Simulation summary

Task: estimate the r2SCAN+rVV10 result for the etch step (*Ge)2Ge(OH)2 + H2O(g) + NH3(g) → (*Ge)Ge(OH)3 + *GeH + NH3(g) (H2O breaking the Ge-Ge back bond, with NH3 as the proton's relay; once the site has reacted with 1 H2O) on H/Ge(100)-(2×1) with H-Ge-Ge-H dimers (1.28 nm² supercell) (remark: the saddle covers only a later part of the step).
Answer: lower bound on the magnitude of the TS imaginary frequency 828 cm⁻¹

Q: What does r2SCAN+rVV10 give for the reaction GaMe3 → GaMe2* + Me* (dissociative adsorption) on bare monoclinic-phase ZrO<sub>2</sub>(-111) (1.33 nm² surface cell) (remark: the saddle may be that of another motion; so low a frequency is only rough)?
A: The lower bound on the magnitude of the TS imaginary frequency is 36 cm⁻¹.